First-principles data

Q: What does GGA-PBEsol give for the band of the twist of CH2 bonded to C and N (mixed with the wag of CH2 bonded to C and N; one mode per cell) at the reacting site after the step O-H* + (O)2Hf(NEtMe)2* → (O)3Hf(NEtMe)* + HNEtMe (earlier: Hf(NEtMe)4 binds at O-H and loses NEtMe as HNEtMe, then the grafted group loses NEtMe as HNEtMe to another O-H) on amorphous SiO2 with 4.1 OH per nm² (1.5 nm² cell) (remark: not checked against measurements; one small patch, and a learned potential made the glass; the product may have lower forms; rough, from few k-points)?
A: The IR intensity per cell summed over both in-plane directions is 10 km/mol.